Compound  Space group  Theory  Refractive indices for light polarised (across c)  Refractive indices for light polarised (along c)
LaAgTa2O7  I-4m2  r2SCAN  2.075  2.103